First-principles data

## TaReO6 (P-1), NM calculation
r2SCAN+rVV10 results
enthalpy of formation: -2.29 eV atom⁻¹

## PdAsTe (P2_13)
DFT-r2SCAN results
enthalpy of formation: -0.31 eV atom⁻¹

## Hf2CSe MAX phase
DFT-r2SCAN results
enthalpy of formation: -1.31 eV atom⁻¹

## Ca3Ni8Pd (R-3m)
DFT-r2SCAN results
remark: the magnetic order is undecided
net magnetic moment μ: 0.27 μ_B/atom